DFT results

r2SCAN run on S substituting for Si at the (103)[010] symmetric tilt grain boundary in C11b MoSi2, one solute atom per 0.99 nm² (remark: not checked against measurements) finished: E_seg,min (from a substitutional site in bulk MoSi2, negative if bound) = -0.42 eV
RPBE run on As substituting for Si at the coincidence interface of tetragonal MoSi2(110) with β-Si3N4(0001), one solute atom per 0.53 nm², matched at 3:1 surface cells, rotated by 29.9°, Si3N4 strained by 3.1% and 2.8% (remark: not checked against measurements; an idealized interface, with no sites tried inside the Si3N4) finished: E_seg,min (from a substitutional site in bulk MoSi2, negative if bound) = -0.95 eV